Simulation summary

C16H8Br8GaS4Se8 (C2/c), -1% uniaxial strain along [001] / r2SCAN+D3(BJ)-ATM / calculated band gap: 0.00 eV
SnGe3Se2Te2 (#160), -2.25% uniaxial strain along [1-100] / hybrid DFT (HSE06) / calculated band gap: 0.37 eV